{"compound": "slab model of the monoclinic Hf0.5Zr0.5O2 (-111) surface (P21/c, free-standing, 5 cation layers)", "system": "alternating Hf/Zr layers, coverage of 1 HF per 44 Å² surface cell on each side", "method": "one-shot HSE06 on r²SCAN+rVV10 orbitals and geometries", "remark": "not checked against measurements; sensitive to the arrangement of H; the k-mesh can miss a band edge", "electron affinity (EA) from the bulk conduction band minimum, higher-vacuum-level face [eV]": 2.11, "electron affinity E_vac − E_C (bulk E_C, lower of the two faces' vacuum levels) [eV]": 2.03}
{"compound": "free-standing (011) slab of polar orthorhombic (Pca21) HfO2 with 8 cation layers", "system": "1 N on O sites at the positive face and as many added H⁺ at the negative face per 37 Å² cell, polar c axis", "method": "HSE06 on r²SCAN+rVV10 geometries", "remark": "not checked against measurements; sensitive to the arrangement of H; the k-mesh can miss a band edge", "EA (bulk band edge, positive polar face) [eV]": 0.99, "EA (bulk band edge, negative polar face) [eV]": 0.65}
{"compound": "free-standing (001) slab of polar orthorhombic (Pca21) ZrO2 with 6 cation layers", "system": "2 NH3 added per 27 Å² cell on each of the two surfaces, polar c axis, (+) and (−) faces those of the as-cut slab", "method": "r²SCAN+rVV10", "remark": "not checked against measurements; the lowest empty level may be a vacuum state; the film left that phase as it relaxed, and what it became depends on the search; sensitive to the arrangement of H; the k-mesh can miss a band edge", "electron affinity of the positive polar surface [eV]": 0.44, "E_ea (negatively polarised face) [eV]": 1.64, "calculated E_g (counting any surface states) [eV]": 3.38}